Calculated properties

crystal	symmetry	method	calculated Eg (direct) [eV]	calculated band gap with SOC [eV]
KLi2SnF8	P-1	DFT-HSE06	4.33	4.30